Relaxed structures from a DFT study of C on Si's site near the interface of nitrided SiO2 on the polar faces of 4H-SiC

They can include metastable forms and reference structures, such as a clean host or a free molecule. Learned potentials proposed many of the starting structures, and made any amorphous part.

A periodic cell (C84H3N13O62Si121, charge +2), relaxed in r2SCAN:
283
Lattice="11.0972 0 0 -0.4268 11.089 0 -0.4669 -0.38 26.8402" pbc="T T T"
C 7.985 0.695 0.546
C 2.028 2.059 0.708
C 3.29 7.293 0.702
C 0.212 7.946 0.695
C 10.126 2.942 0.794
C 6.342 6.512 0.768
N 5.007 1.372 0.934
C 1.214 5.056 0.864
N 8.378 8.782 0.901
N 5.409 9.562 0.879
N 2.453 10.246 0.948
N 10.545 10.967 0.902
N 7.097 3.603 0.983
N 4.197 4.28 0.981
N 9.251 5.822 1.022
Si 9.728 1.133 1.302
Si 5.032 7.851 1.29
Si 1.997 8.55 1.342
Si 10.05 9.286 1.299
Si 7.107 10.004 1.257
Si 1.579 0.323 1.354
Si 6.684 1.895 1.353
Si 3.758 2.583 1.36
Si 0.763 3.329 1.42
Si 8.778 4.131 1.436
Si 5.845 4.772 1.441
Si 2.947 5.512 1.422
Si 8.052 7.074 1.413
Si 4.143 10.753 1.365
Si -0.156 6.246 1.47
C 9.688 1.126 3.218
C 4.999 7.766 3.213
C 1.998 8.492 3.243
C 10.132 9.232 3.221
C 7.134 10.02 3.197
C 1.583 0.371 3.254
C 6.716 1.847 3.251
C 3.717 2.584 3.266
C 0.75 3.327 3.296
C 8.836 4.08 3.31
C 5.861 4.82 3.314
C 2.886 5.558 3.299
C -0.114 6.281 3.328
C 7.985 7.05 3.294
C 4.147 10.725 3.26
Si 8.843 10.479 3.848
Si 6.283 0.13 3.882
Si 3.292 0.861 3.891
Si 0.305 1.596 3.882
Si 8.413 2.344 3.891
Si 5.433 3.079 3.897
Si 2.459 3.822 3.91
Si 10.553 4.553 3.923
Si 7.563 5.321 3.927
Si 4.587 6.055 3.908
Si 1.597 6.779 3.911
Si 9.697 7.531 3.911
Si 6.705 8.29 3.868
Si 3.716 8.998 3.869
Si 0.727 9.732 3.876
C 6.286 0.122 5.795
C 3.298 0.86 5.795
C 0.309 1.595 5.786
C 8.422 2.337 5.794
C 5.443 3.079 5.794
C 2.456 3.824 5.806
C 10.557 4.56 5.813
C 7.567 5.314 5.816
C 4.587 6.05 5.806
C 1.596 6.78 5.812
C 9.698 7.525 5.808
C 6.702 8.269 5.788
C 3.718 8.991 5.787
C 0.735 9.724 5.786
C 8.846 10.466 5.767
Si 1.59 0.356 6.396
Si 9.7 1.095 6.394
Si 6.718 1.845 6.414
Si 3.74 2.587 6.401
Si 0.744 3.323 6.4
Si 8.842 4.071 6.406
Si 5.862 4.809 6.416
Si 2.884 5.552 6.418
Si -0.117 6.293 6.415
Si 7.989 7.039 6.424
Si 5 7.771 6.422
Si 2.016 8.501 6.425
Si 10.127 9.244 6.416
Si 7.14 9.982 6.412
Si 4.15 10.715 6.413
C 1.595 0.348 8.294
C 9.703 1.084 8.288
C 6.72 1.844 8.316
C 3.75 2.589 8.291
C 0.744 3.325 8.297
C 8.841 4.072 8.29
C 5.861 4.803 8.313
C 2.887 5.552 8.319
C -0.119 6.298 8.312
C 7.997 7.034 8.333
C 4.998 7.761 8.33
C 2.014 8.498 8.342
C 10.135 9.242 8.328
C 7.145 9.974 8.325
C 4.151 10.71 8.326
Si -0.107 -0.127 8.939
Si 7.998 0.611 8.938
Si 5.013 1.349 8.936
Si 2.051 2.07 8.861
Si 10.102 2.818 8.864
Si 7.144 3.574 8.932
Si 4.16 4.312 8.94
Si 1.174 5.077 8.894
Si 9.281 5.788 8.936
Si 6.284 6.527 8.937
Si 3.291 7.273 8.976
Si 0.307 8.011 8.97
Si 8.436 8.759 8.966
Si 5.435 9.478 8.951
Si 2.444 10.217 8.958
C 2.068 2.079 10.727
C 10.101 2.808 10.726
C 8.002 0.611 10.849
C 5.007 1.345 10.846
C 7.155 3.574 10.837
C 1.177 5.091 10.782
C 9.292 5.78 10.848
C 6.288 6.519 10.831
C -0.094 -0.12 10.872
C 4.165 4.314 10.857
C 3.276 7.271 10.922
C 0.303 8.001 10.915
C 8.457 8.764 10.898
C 5.433 9.464 10.862
C 2.437 10.218 10.898
Si 0.741 3.302 11.136
Si 9.717 1.12 11.442
Si 6.715 1.853 11.448
Si 8.882 4.042 11.435
Si 7.998 7.015 11.429
Si 1.605 0.402 11.454
Si 3.727 2.587 11.451
Si 5.882 4.797 11.47
Si 2.867 5.518 11.498
Si -0.109 6.257 11.509
Si 5.012 7.725 11.484
Si 7.137 9.98 11.474
Si 4.162 10.707 11.472
Si 1.978 8.512 11.558
Si 10.179 9.263 11.554
C 0.768 3.358 12.872
C 1.679 0.749 13.335
C 6.699 1.855 13.325
C 7.981 6.992 13.287
C 9.732 1.14 13.353
C 3.708 2.595 13.37
C 8.922 4.021 13.36
C 5.914 4.786 13.388
C 2.869 5.447 13.437
C 5.026 7.665 13.387
C 7.114 9.98 13.368
C 4.159 10.675 13.381
C -0.107 6.238 13.487
C 2.048 8.422 13.531
C 10.133 9.281 13.585
Si 0.316 1.85 13.939
Si 8.412 2.34 13.937
Si 2.244 3.7 13.907
Si -0.374 4.372 13.934
Si 7.654 5.267 13.924
Si 6.273 0.144 13.984
Si 3.385 0.861 14.035
Si 5.455 3.097 14.02
Si 9.605 7.486 13.977
Si 6.722 8.219 13.983
Si 3.828 8.926 13.958
Si 8.771 10.543 13.999
Si 4.595 5.925 14.066
Si 1.626 6.626 14.109
N 1.277 9.07 14.69
C -0.012 9.319 14.748
C 0.738 3.285 15.199
H 6.684 8.203 15.459
O 8.403 2.19 15.572
O 7.903 5.32 15.551
O 3.754 8.799 15.598
O 8.526 10.734 15.625
N 6.294 0.411 15.725
O 3.63 0.941 15.655
O 4.594 5.671 15.707
N 9.262 7.672 15.656
N 5.37 3.088 15.776
N 1.743 6.759 15.886
Si 2.29 8.394 16.134
Si 7.909 0.777 16.235
Si 5.044 1.458 16.343
H 0.716 3.237 16.287
Si 8.949 6.176 16.434
Si 10.19 8.797 16.542
O 10.414 5.433 16.567
Si 5.025 4.491 16.769
Si 0.593 6.309 17.124
O -0.014 7.785 17.453
O 2.151 9.052 17.565
O 7.921 0.944 17.797
O 3.907 3.941 17.843
O 6.125 5.159 17.763
O 8.344 6.535 17.843
O 9.689 9.727 17.757
O 4.853 1.517 17.947
O 1.093 5.754 18.563
Si 6.933 6.294 18.587
O 6.173 7.715 18.639
O 0.394 0.566 18.715
Si 3.989 2.623 18.81
O 2.49 2.081 19.064
Si 2.406 9.024 19.187
Si 10.04 10.473 19.168
Si 7.649 0.42 19.299
O 6.078 10.357 19.27
O 3.948 8.683 19.435
Si 1.714 0.807 19.643
Si 5.538 8.853 19.605
O 2.212 10.558 19.629
O 9.066 -0.166 19.767
O 1.423 7.93 19.874
O 7.418 5.806 20.034
Si 0.665 6.473 20.003
O 10.131 6.271 20.121
O 7.409 1.758 20.153
O 4.675 2.849 20.239
O -0.362 9.785 20.494
Si 8.83 5.514 20.791
O 8.974 3.885 20.854
O 5.924 8.508 21.124
O 1.206 0.938 21.184
Si 7.955 2.715 21.357
O 1.222 5.822 21.37
Si 5.172 2.643 21.769
Si 0.141 10.649 21.814
O 6.598 3.403 21.933
O 7.474 10.428 22.065
O 5.466 1.094 22.17
O 8.621 6.083 22.272
O 8.688 1.799 22.475
Si 6.479 9.216 22.458
O 10.421 -0.14 22.765
O 4.025 3.145 22.769
O 1.257 9.94 22.752
Si 8.887 0.262 22.958
Si 1.312 5.843 22.989
O 7.293 8.148 23.303
O 5.27 9.836 23.323
O 1.856 4.407 23.457
Si 7.727 6.62 23.487
O 2.368 6.967 23.456
Si 5.251 0.278 23.558
O 6.405 5.707 23.69
O -0.081 6.145 23.741
O 3.677 0.291 23.826
Si 3.183 3.698 24.023
Si 2.018 10.395 24.123
O 8.506 -0.038 24.518
O 4.608 7.349 24.722
O 6.082 0.915 24.816
O 4.174 4.724 24.788
Si 5.296 5.881 24.843
O 8.643 6.634 24.803
Si 3.011 7.575 24.799
O 2.587 9.112 24.904
O 1.481 0.158 25.095
O 2.622 2.583 25.055
Si 10.115 6.078 25.087
O -0.06 2.194 25.201
O 8.272 2.341 25.334
O 9.925 4.494 25.446
Si 7.566 0.859 25.503
Si 1.415 1.676 25.663
Si 9.718 2.926 25.808
O 2.525 6.754 26.125
O -0.279 7.144 26.131
O 6.133 5.859 26.222
H 0.784 4.686 26.613

A periodic cell (C84H3N13O62Si121, charge -2), relaxed in r2SCAN:
283
Lattice="11.0972 0 0 -0.4268 11.089 0 -0.4669 -0.38 26.8402" pbc="T T T"
C 7.984 0.705 0.549
C 2.027 2.065 0.715
C 3.289 7.295 0.704
C 0.208 7.953 0.697
C 10.127 2.946 0.8
C 6.338 6.522 0.766
N 5.004 1.385 0.927
C 1.214 5.064 0.866
N 8.375 8.792 0.894
N 5.405 9.569 0.868
N 2.45 10.256 0.944
N 10.543 10.975 0.9
N 7.092 3.614 0.973
N 4.193 4.292 0.974
N 9.248 5.831 1.009
Si 9.727 1.141 1.319
Si 5.028 7.86 1.298
Si 1.997 8.556 1.345
Si 10.045 9.295 1.308
Si 7.101 10.013 1.27
Si 1.575 0.33 1.371
Si 6.683 1.904 1.365
Si 3.757 2.596 1.372
Si 0.762 3.338 1.433
Si 8.777 4.138 1.444
Si 5.841 4.783 1.446
Si 2.943 5.521 1.436
Si 8.048 7.084 1.417
Si 4.143 10.763 1.376
Si -0.159 6.253 1.478
C 9.684 1.138 3.219
C 6.712 1.861 3.249
C 4.995 7.78 3.209
C 1.994 8.503 3.236
C 10.127 9.245 3.216
C 7.13 10.034 3.195
C 1.58 0.385 3.254
C 3.714 2.597 3.262
C 0.747 3.34 3.296
C 8.831 4.094 3.304
C 5.856 4.835 3.307
C 2.883 5.57 3.3
C -0.119 6.295 3.323
C 7.979 7.063 3.286
C 4.144 10.739 3.257
Si 6.278 0.146 3.888
Si 3.291 0.874 3.902
Si 0.301 1.608 3.892
Si 8.408 2.358 3.896
Si 5.431 3.094 3.909
Si 2.455 3.834 3.92
Si 10.547 4.568 3.928
Si 7.559 5.333 3.933
Si 4.584 6.069 3.916
Si 1.591 6.793 3.917
Si 9.691 7.544 3.917
Si 6.701 8.303 3.875
Si 3.711 9.013 3.876
Si 0.724 9.744 3.885
Si 8.839 10.492 3.858
C 6.281 0.138 5.79
C 3.297 0.876 5.791
C 0.305 1.61 5.779
C 8.418 2.353 5.787
C 5.44 3.097 5.792
C 2.453 3.839 5.799
C 10.552 4.573 5.802
C 7.562 5.329 5.809
C 4.585 6.067 5.799
C 1.591 6.794 5.803
C 9.691 7.541 5.799
C 6.698 8.285 5.781
C 3.714 9.006 5.781
C 0.731 9.739 5.778
C 8.841 10.482 5.761
Si 1.587 0.374 6.409
Si 9.696 1.112 6.406
Si 6.713 1.861 6.427
Si 3.735 2.604 6.419
Si 0.739 3.339 6.414
Si 8.838 4.086 6.416
Si 5.857 4.827 6.433
Si 2.88 5.568 6.426
Si -0.125 6.308 6.421
Si 7.983 7.055 6.434
Si 4.996 7.787 6.435
Si 2.011 8.517 6.436
Si 10.122 9.262 6.426
Si 7.135 10 6.424
Si 4.146 10.731 6.428
C 1.592 0.372 8.28
C 9.697 1.106 8.279
C 6.713 1.864 8.312
C 3.743 2.611 8.286
C 0.738 3.345 8.283
C 8.831 4.092 8.283
C 5.853 4.828 8.316
C 2.883 5.572 8.3
C -0.131 6.314 8.291
C 7.985 7.052 8.324
C 4.992 7.783 8.325
C 2.008 8.519 8.327
C 10.126 9.266 8.313
C 7.136 9.995 8.316
C 4.144 10.729 8.32
Si 2.042 2.091 8.893
Si 10.1 2.84 8.877
Si 7.135 3.595 8.948
Si 1.168 5.102 8.897
Si 9.27 5.808 8.946
Si -0.103 -0.1 8.959
Si 7.995 0.631 8.951
Si 5 1.37 8.953
Si 4.148 4.333 8.96
Si 6.274 6.554 8.963
Si 3.282 7.291 8.986
Si 0.296 8.028 8.969
Si 8.428 8.777 8.972
Si 5.427 9.501 8.97
Si 2.429 10.243 8.982
C 2.055 2.089 10.726
C 10.092 2.835 10.719
C 1.171 5.117 10.747
C -0.088 -0.094 10.848
C 7.999 0.633 10.841
C 4.997 1.368 10.84
C 7.14 3.598 10.837
C 9.268 5.799 10.84
C 4.152 4.338 10.859
C 6.273 6.554 10.853
C 3.266 7.285 10.898
C 0.282 8.013 10.864
C 8.441 8.78 10.872
C 5.426 9.49 10.865
C 2.42 10.236 10.879
Si 0.746 3.34 11.151
Si 8.873 4.059 11.449
Si 9.731 1.134 11.454
Si 6.705 1.868 11.453
Si 3.704 2.606 11.476
Si 5.866 4.827 11.489
Si 2.843 5.546 11.507
Si -0.121 6.265 11.502
Si 7.992 7.047 11.461
Si 4.975 7.763 11.518
Si 1.958 8.516 11.548
Si 10.165 9.287 11.532
Si 7.143 9.998 11.483
Si 4.133 10.724 11.484
Si 1.607 0.421 11.573
C 0.735 3.357 12.867
C 9.757 1.168 13.345
C 6.698 1.872 13.32
C 7.983 7.038 13.321
C 1.645 0.557 13.398
C 3.73 2.631 13.379
C 8.897 4.034 13.363
C 5.908 4.833 13.401
C 2.828 5.49 13.439
C -0.153 6.193 13.436
C 4.93 7.733 13.43
C 7.166 9.994 13.37
C 4.142 10.716 13.367
C 1.789 8.457 13.457
C 10.265 9.236 13.461
Si 0.427 1.822 13.86
Si 8.427 2.337 13.924
Si 2.224 3.721 13.886
Si -0.373 4.355 13.892
Si 7.656 5.312 13.929
Si 3.599 9.008 13.915
Si 6.27 0.141 13.954
Si 3.295 0.893 13.984
Si 5.433 3.127 13.985
Si 9.701 7.534 13.955
Si 6.687 8.257 13.987
Si 8.915 10.535 13.966
Si 4.545 5.965 14.058
Si 1.524 6.684 14.082
C 0.537 9.028 14.155
C 0.756 3.291 15.184
H 6.689 8.241 15.47
O 3.638 0.972 15.628
O 8.399 2.183 15.571
O 7.919 5.397 15.559
O 3.472 8.923 15.552
N 0.658 9.275 15.617
O 8.589 10.73 15.602
N 6.314 0.397 15.705
O 4.566 5.682 15.711
N 9.454 7.707 15.671
N 5.391 3.096 15.76
N 1.638 6.733 15.88
Si 7.941 0.742 16.182
Si 2.089 8.414 16.216
Si 5.053 1.452 16.278
H 0.751 3.259 16.274
Si 8.975 6.254 16.431
Si 10.449 8.707 16.645
Si 5.014 4.481 16.724
O 10.348 5.385 16.718
Si 0.598 6.217 17.169
O 6.111 5.141 17.747
O -0.016 7.636 17.717
O 7.936 0.867 17.771
O 3.91 3.926 17.833
O 8.248 6.695 17.784
O 2.424 8.587 17.77
O 9.834 9.69 17.789
O 4.894 1.504 17.91
Si 6.882 6.314 18.53
O 1.153 5.643 18.617
Si 4.002 2.586 18.745
O 5.996 7.665 18.678
O 0.295 0.65 18.833
O 2.513 2.015 19.016
Si 10.032 10.452 19.188
Si 7.637 0.361 19.256
Si 2.431 8.889 19.331
O 6.028 10.33 19.312
O 2.104 10.464 19.503
Si 1.713 0.77 19.611
Si 5.528 8.824 19.703
O 8.583 10.789 19.759
O 3.935 8.73 19.889
O 7.415 5.799 19.968
Si 0.67 6.386 20.009
O 7.437 1.699 20.145
O 10.128 6.217 20.125
O 1.421 7.847 20.073
O 4.649 2.803 20.211
O -0.37 9.805 20.55
Si 8.8 5.507 20.753
O 8.936 3.876 20.856
O 6.164 8.448 21.139
O 1.345 0.907 21.203
Si 7.935 2.686 21.336
O 1.18 5.678 21.387
Si 5.139 2.608 21.732
Si 0.191 10.668 21.827
O 6.566 3.363 21.904
O 7.565 10.42 22.143
O 5.441 1.064 22.151
O 8.578 6.103 22.232
O 8.671 1.817 22.494
Si 6.576 9.198 22.49
O 3.999 3.118 22.747
O 10.498 -0.026 22.79
O 1.268 9.916 22.782
Si 8.949 0.301 23.002
Si 1.286 5.79 22.989
O 5.3 9.808 23.267
O 2.333 6.933 23.443
O 7.327 8.149 23.417
Si 5.278 0.242 23.538
O 1.841 4.378 23.518
Si 7.728 6.599 23.491
O 6.397 5.694 23.672
O -0.101 6.12 23.74
O 3.714 0.24 23.859
Si 3.185 3.663 24.025
Si 2.033 10.369 24.147
O 8.589 -0.011 24.565
O 4.585 7.319 24.661
O 6.132 0.878 24.777
O 4.194 4.684 24.771
Si 5.291 5.866 24.831
O 8.636 6.552 24.807
Si 2.99 7.533 24.787
O 2.578 9.071 24.914
O 1.5 0.141 25.11
O 2.639 2.539 25.051
Si 10.121 6.053 25.105
O -0.055 2.165 25.204
O 8.275 2.354 25.338
Si 7.594 0.86 25.525
O 9.964 4.468 25.452
Si 1.421 1.658 25.685
Si 9.731 2.909 25.829
O 2.535 6.717 26.118
O -0.289 7.147 26.121
O 6.117 5.883 26.207
H 0.793 4.694 26.616

A periodic cell (C84H3N13O62Si121, charge +1, net moment 1 μB), relaxed in HSE06:
283
Lattice="11.0972 0 0 -0.4268 11.089 0 -0.4669 -0.38 26.8402" pbc="T T T"
C 7.99 0.698 0.566
C 2.035 2.06 0.728
C 3.291 7.292 0.709
C 0.207 7.944 0.697
C 10.132 2.938 0.82
C 6.339 6.516 0.769
C 1.217 5.058 0.886
N 8.376 8.785 0.915
N 5.409 9.565 0.896
N 10.547 10.969 0.922
N 5.01 1.375 0.953
N 7.098 3.606 0.998
N 4.197 4.283 0.999
N 9.25 5.823 1.035
N 2.454 10.248 0.966
Si 9.733 1.132 1.327
Si 5.03 7.853 1.307
Si 1.994 8.549 1.35
Si 10.049 9.286 1.315
Si 7.106 10.005 1.278
Si 1.581 0.323 1.376
Si 6.685 1.9 1.373
Si 3.764 2.587 1.384
Si 0.769 3.33 1.442
Si 2.949 5.516 1.443
Si 8.048 7.075 1.424
Si 4.143 10.756 1.387
Si 8.778 4.134 1.453
Si 5.846 4.776 1.456
Si -0.159 6.248 1.486
C 9.687 1.131 3.231
C 4.996 7.772 3.22
C 1.995 8.496 3.247
C 10.129 9.237 3.227
C 7.131 10.027 3.207
C 1.582 0.378 3.266
C 6.714 1.853 3.263
C 3.716 2.59 3.279
C 0.75 3.332 3.309
C 8.834 4.085 3.319
C 5.859 4.828 3.322
C 2.885 5.564 3.312
C -0.118 6.286 3.337
C 7.98 7.056 3.299
C 4.145 10.731 3.272
Si 6.28 0.138 3.894
Si 3.29 0.868 3.904
Si 0.303 1.602 3.895
Si 8.411 2.35 3.902
Si 5.431 3.088 3.91
Si 2.457 3.829 3.924
Si 10.55 4.559 3.932
Si 7.56 5.328 3.935
Si 4.586 6.062 3.919
Si 1.593 6.785 3.919
Si 9.691 7.537 3.917
Si 6.7 8.297 3.876
Si 3.712 9.004 3.877
Si 0.725 9.737 3.883
Si 8.841 10.484 3.858
C 6.28 0.134 5.798
C 3.294 0.871 5.8
C 0.303 1.604 5.788
C 8.416 2.347 5.796
C 5.438 3.091 5.799
C 2.451 3.834 5.809
C 10.55 4.566 5.811
C 7.561 5.324 5.817
C 4.583 6.062 5.807
C 1.59 6.789 5.809
C 9.689 7.535 5.804
C 6.696 8.28 5.787
C 3.713 9.002 5.786
C 0.729 9.734 5.783
C 8.839 10.476 5.766
Si 1.585 0.367 6.399
Si 9.693 1.106 6.396
Si 6.711 1.856 6.42
Si 3.734 2.599 6.409
Si 0.738 3.333 6.406
Si 8.836 4.081 6.408
Si 5.856 4.822 6.424
Si 2.879 5.564 6.418
Si -0.127 6.301 6.408
Si 7.981 7.05 6.425
Si 4.995 7.783 6.425
Si 2.01 8.511 6.422
Si 10.12 9.256 6.411
Si 7.133 9.995 6.415
Si 4.145 10.726 6.417
C 1.589 0.364 8.284
C 9.694 1.098 8.28
C 6.71 1.858 8.315
C 3.741 2.604 8.289
C 0.736 3.337 8.29
C 8.829 4.084 8.285
C 5.852 4.821 8.316
C 2.88 5.566 8.303
C -0.134 6.305 8.288
C 7.984 7.046 8.326
C 4.99 7.778 8.325
C 2.006 8.511 8.325
C 10.124 9.258 8.31
C 7.135 9.989 8.317
C 4.144 10.723 8.321
Si -0.112 -0.111 8.93
Si 7.992 0.626 8.937
Si 5 1.365 8.937
Si 2.041 2.085 8.868
Si 10.095 2.832 8.861
Si 7.132 3.589 8.933
Si 4.148 4.328 8.942
Si 1.165 5.094 8.88
Si 9.268 5.799 8.927
Si 6.271 6.546 8.943
Si 0.294 8.016 8.936
Si 8.425 8.772 8.95
Si 3.283 7.285 8.963
Si 5.428 9.494 8.952
Si 2.433 10.232 8.951
C 2.055 2.085 10.723
C 10.088 2.824 10.714
C 1.165 5.107 10.745
C -0.097 -0.107 10.844
C 7.996 0.628 10.839
C 4.993 1.363 10.837
C 7.136 3.592 10.831
C 9.268 5.79 10.834
C 6.269 6.547 10.841
C 0.279 7.997 10.846
C 4.148 4.335 10.852
C 3.262 7.285 10.891
C 8.444 8.778 10.865
C 5.427 9.484 10.86
C 2.423 10.226 10.873
Si 0.734 3.332 11.126
Si 9.718 1.131 11.433
Si 6.702 1.866 11.437
Si 8.864 4.05 11.428
Si 7.987 7.04 11.423
Si 1.601 0.417 11.467
Si 3.709 2.606 11.451
Si 5.865 4.821 11.47
Si 2.842 5.541 11.478
Si -0.126 6.259 11.472
Si 4.979 7.755 11.491
Si 1.946 8.507 11.489
Si 10.17 9.266 11.483
Si 7.141 9.995 11.464
Si 4.145 10.723 11.458
C 0.733 3.355 12.853
C 9.751 1.148 13.34
C 6.686 1.869 13.31
C 8.897 4.028 13.35
C 7.977 7.046 13.287
C 1.662 0.653 13.36
C 3.705 2.632 13.364
C 5.902 4.831 13.386
C 2.825 5.499 13.416
C -0.149 6.218 13.445
C 4.923 7.729 13.412
C 1.795 8.513 13.433
C 7.17 9.99 13.359
C 4.142 10.699 13.356
C 10.309 9.254 13.456
Si 0.352 1.87 13.884
Si 8.409 2.333 13.92
Si 2.21 3.729 13.875
Si -0.39 4.366 13.889
Si 7.653 5.307 13.911
Si 9.649 7.511 13.945
Si 3.632 8.998 13.934
Si 6.281 0.145 13.954
Si 3.368 0.904 14
Si 5.434 3.127 13.992
Si 6.681 8.259 13.971
Si 8.884 10.536 13.991
Si 4.549 5.957 14.054
Si 1.541 6.649 14.094
C 0.579 9.131 14.13
C 0.73 3.31 15.172
H 6.685 8.231 15.45
O 7.928 5.417 15.528
N 0.655 9.2 15.485
O 3.65 0.964 15.622
O 8.404 2.176 15.557
N 9.42 7.74 15.642
O 3.485 8.913 15.555
O 8.577 10.731 15.608
N 6.311 0.405 15.692
O 4.545 5.666 15.691
N 5.383 3.1 15.752
N 1.644 6.728 15.868
Si 7.93 0.753 16.199
Si 2.13 8.367 16.224
Si 5.063 1.465 16.297
H 0.714 3.272 16.259
Si 8.951 6.277 16.429
Si 10.397 8.742 16.62
Si 5.017 4.49 16.736
O 10.338 5.423 16.673
Si 0.577 6.23 17.174
O -0.007 7.683 17.628
O 6.127 5.175 17.708
O 9.945 9.798 17.729
O 7.908 0.886 17.771
O 3.93 3.933 17.84
O 8.227 6.745 17.758
O 2.381 8.642 17.751
O 4.884 1.516 17.906
Si 6.876 6.336 18.54
O 1.128 5.678 18.604
O 5.978 7.672 18.687
Si 4.004 2.596 18.77
O 0.267 0.734 18.871
O 2.51 2.038 19.007
Si 10.048 10.502 19.193
Si 7.622 0.345 19.259
Si 2.402 8.924 19.333
O 5.996 10.338 19.281
O 2.066 10.495 19.465
Si 1.702 0.813 19.633
Si 5.505 8.84 19.707
O 8.554 10.7 19.679
O 7.438 5.797 19.943
O 3.906 8.746 19.852
Si 0.662 6.395 20.033
O 1.384 7.868 20.03
O 10.128 6.212 20.113
O 7.472 1.672 20.152
O 4.657 2.787 20.223
O -0.359 9.858 20.544
O 8.942 3.863 20.832
Si 8.806 5.489 20.756
O 6.129 8.487 21.14
O 1.369 0.931 21.222
Si 7.949 2.679 21.338
O 1.191 5.71 21.396
Si 5.152 2.606 21.75
Si 0.202 10.698 21.846
O 6.579 3.364 21.882
O 7.595 10.42 22.129
O 5.457 1.07 22.177
O 8.58 6.072 22.23
O 8.676 1.822 22.504
Si 6.594 9.211 22.491
O 10.506 -0.001 22.796
O 4.018 3.124 22.757
O 1.275 9.935 22.788
Si 8.954 0.306 23.008
Si 1.3 5.788 23.006
O 5.343 9.822 23.297
O 7.356 8.141 23.377
O 1.858 4.369 23.497
Si 7.739 6.593 23.488
O 2.343 6.927 23.465
Si 5.292 0.245 23.563
O 6.405 5.701 23.69
O -0.085 6.104 23.76
O 3.73 0.226 23.874
Si 3.198 3.667 24.029
Si 2.04 10.37 24.158
O 8.582 -0.011 24.564
O 4.59 7.323 24.688
O 6.132 0.886 24.809
O 4.196 4.691 24.779
Si 5.295 5.869 24.841
O 8.649 6.556 24.801
Si 2.997 7.534 24.802
O 2.565 9.066 24.925
O 1.514 0.148 25.123
O 2.647 2.552 25.063
Si 10.126 6.05 25.113
O -0.043 2.177 25.23
O 8.287 2.347 25.364
Si 7.598 0.859 25.53
O 9.963 4.474 25.489
Si 1.434 1.665 25.688
Si 9.739 2.911 25.842
O 2.549 6.728 26.144
O -0.295 7.136 26.147
O 6.106 5.877 26.229
H 0.788 4.685 26.636
